DFT (r2SCAN) run on cubic antiperovskite Ni3CuN finished: energy of formation = -0.02 eV per atom
DFT (r2SCAN) run on In6Al7 (R-3m, No. 166) finished: volume = 20.9 Å³ per atom